First-principles data

orthorhombic PtNp [Cmcm], ε_biax = +3% in the (001) plane, all other strains zero by DFT-PBEsol → net spin moment 2.00 μB per atom
monoclinic AgSbS16F6 [C2/c], P = 1.5 GPa by DD-r2SCANH → computed smallest direct gap 4.219 eV
NaAcFeH6 [P3m1] by DD-r2SCANH → computed E_gap 2.80 eV
tetragonal Pt6TiNb [P4/mmm] by MACE-MPA-0 (machine-learned potential) → cell volume per atom 15.7 Å³/atom